According to r²SCAN, Zn2OSe (space group #122) has a hole effective mass in the ab plane of 4.8 m₀ and a hole effective mass along [001] of 0.86 m₀.
According to r²SCAN, La6Ga11NbO28 (space group #5) has a hole mass along the b-axis of 5.6 m₀, a hole effective mass at 5 degrees from the crystallographic a direction of 15 m₀ and a mh* (5° from c*) of 34 m₀.
According to r²SCAN, SrAg2SiS4 (space group #23) has an a-axis hole effective mass of 0.33 m₀, a hole mass along the b-axis of 0.42 m₀ and a hole effective mass along [001] of 0.75 m₀.
At the r²SCAN level, Y3BiO6 (space group #148) shows a hole effective mass in the ab plane of 3.6 m₀ and a hole effective mass along [001] of 1.5 m₀.
At the r²SCAN level, potassium nonahydridorhenate (space group #189) shows a hole effective mass along [001] of 3.4 m₀.
According to r²SCAN, Eu2O2(CO3) (space group #63) has a hole effective mass along [001] of 2.8 m₀, a hole mass along the b-axis of 5.4 m₀ and an a-axis hole effective mass of 6.5 m₀.
At the r²SCAN level, Tm6UO12 (space group #148) shows a hole effective mass in the ab plane of 3.0 m₀ and a hole effective mass along [001] of 7.4 m₀.
According to r2SCAN+rVV10, Cs2Sc2ZrTe6 (space group #12) has an a-axis hole effective mass of 0.24 m₀, a hole mass along the b-axis of 0.26 m₀ and an out-of-plane hole effective mass (⊥ ab) of 13 m₀.
According to r2SCAN+rVV10, PbGaBrCl2 (space group #11) has a hole effective mass at 2 degrees from the crystallographic a direction of 1.4 m₀, a mh* (2° from c*) of 3.2 m₀ and a hole mass along the b-axis of 6.4 m₀.
According to r²SCAN, strontium hexafluorotitanate (space group #166) has a hole effective mass in the ab plane of 2.1 m₀ and a hole effective mass along [001] of 11 m₀.
According to r²SCAN, Ce2HfSe5 (space group #62) has a hole mass along the b-axis of 6.4 m₀, a hole effective mass along [001] of 25 m₀ and an a-axis hole effective mass of 32 m₀.
According to r2SCAN+U, lanthanum chromite (space group #62) has an a-axis hole effective mass of 3.9 m₀, a hole effective mass along [001] of 5.5 m₀ and a hole mass along the b-axis of 5.6 m₀.
At the r2SCAN+rVV10 level, BaBiSe3 (space group P212121) shows a hole effective mass along [001] of 0.74 m₀, an a-axis hole effective mass of 0.85 m₀ and a hole mass along the b-axis of 1.7 m₀.
At the r2SCAN+U level, K3Co2PaO6 (space group #12) shows a hole effective mass at 2 degrees from the crystallographic a direction of 3.2 m₀, a hole mass along the b-axis of 3.3 m₀ and a mh* (2° from c*) of 12 m₀.
According to r2SCAN+rVV10, RaCaBr4 (space group #13) has a m*h (8° off [101]) of 2.1 m₀ and a m*h (10° off [10−1]) of 3.2 m₀.
According to r2SCAN+U, Na3Cd2FeO6 (space group C2/m) has a hole mass along the b-axis of 3.8 m₀, an a-axis hole effective mass of 4.0 m₀ and an out-of-plane hole effective mass (⊥ ab) of 14 m₀.
At the r²SCAN level, Fr2LiAsO4 (space group #36) shows an a-axis hole effective mass of 2.4 m₀ and a hole effective mass along [001] of 17 m₀.
At the r2SCAN+rVV10 level, SrAg2NpBr8 (space group P-1) shows a hole mass 5° off the c-axis of 1.8 m₀, a m*h (12° off [1−10]) of 4.4 m₀ and a m*h (16° off [110]) of 14 m₀.
At the r2SCAN+U level, MnFeTi(PO4)3 (space group #161) shows a hole effective mass in the ab plane of 10 m₀ and a hole effective mass along [001] of 2.3 m₀.
At the r2SCAN+rVV10 level, PuH2I3 (space group #2) shows a hole effective mass at 2 degrees from the crystallographic a direction of 13 m₀ and a hole mass 15° off the (010) normal of 24 m₀.
At the r²SCAN level, Cu15Nb2V3S20 (space group #111) shows a hole effective mass in the ab plane of 0.78 m₀ and a hole effective mass along [001] of 5.4 m₀.
According to r²SCAN, Ca2LaTaO6 (space group #7) has a m*h (5° off [10−1]) of 3.3 m₀, a hole mass along the b-axis of 4.6 m₀ and an effective hole mass along a direction tilted 25° from the normal to the b–c plane of 9.5 m₀.
According to r2SCAN+rVV10, C5H5N5O5 (space group C2/c) has a hole mass along the b-axis of 7.1 m₀ and a mh* (16° from c*) of 25 m₀.
According to r2SCAN+rVV10, ZnAl2Te4 (space group P-42m) has a hole effective mass in the ab plane of 0.53 m₀ and a hole effective mass along [001] of 0.87 m₀.
At the r2SCAN+rVV10 level, Cs4La3PuTe8 (space group #166) shows a hole effective mass in the ab plane of 4.8 m₀ and a hole effective mass along [001] of 27 m₀.
At the r2SCAN+rVV10 level, Ba3In2P4 (space group #58) shows a hole effective mass along [001] of 0.22 m₀, a hole mass along the b-axis of 0.68 m₀ and an a-axis hole effective mass of 6.2 m₀.
According to r2SCAN+rVV10, YMgInSe3 (space group #63) has an a-axis hole effective mass of 0.65 m₀, a hole effective mass along [001] of 0.86 m₀ and a hole mass along the b-axis of 1.4 m₀.
According to r2SCAN+rVV10, C14H11ClF3N (space group #2) has a hole mass 10° off the (010) normal of 6.6 m₀ and a hole effective mass at 10 degrees from the crystallographic a direction of 22 m₀.
According to r²SCAN, Ca3PuN4 (space group #12) has a hole mass along the b-axis of 0.52 m₀ and a m*h (8° off [10−1]) of 42 m₀.
At the r2SCAN+rVV10 level, TmHBrCl (space group #186) shows a hole effective mass in the ab plane of 1.9 m₀ and a hole effective mass along [001] of 1.0 m₀.
According to r2SCAN+rVV10, C9H10N2S (space group P-1) has a hole mass 2° off the c-axis of 4.8 m₀ and a hole effective mass at 10 degrees from the crystallographic a direction of 16 m₀.
According to r²SCAN, Mg2SnNb2O8 (space group #15) has a hole mass 19° off the c-axis of 3.6 m₀, an effective hole mass along a direction tilted 19° from the normal to the b–c plane of 5.0 m₀ and a hole mass along the b-axis of 11 m₀.